Calculated properties

| Formula | Space group | Case | Functional | Result |
|---|---|---|---|---|
| InAlAsN | P3m1 | - | revTPSS | calculated band gap 0.00 eV |
| LiCuS | P63/mmc | (11-20) surface, 3.9 Å film | DFT (PBE) | electron affinity 1.80 eV |
| WMoTe4 | - | As substituting for Te (site 4 of 4) in a sheet, 4.17% As | DFT (PBE) | density of states within about 0.4 eV of the Fermi level 0.293 states/eV per atom |
| ordered Cd0.25Zn0.75Te | Pm, No. 6 | - | DFT-LDA | calculated band gap 1.06 eV |